First-principles data

compound	symmetry	case	functional	frequency below which heat is carried in 100 nm grains (50%) [cm-1]	frequency below which heat is carried in 100 nm grains (90%) [cm-1]
Ge3 S2 Se1	P2_1/m	600 K	r2SCAN+rVV10	65	109